Ga1 Ge1 Mn1 (P4/nmm, #129), Ti substituting for Ga, 1 out of 8 by MACE-MPA-0 (machine-learned potential) → energy of substitution -0.44 eV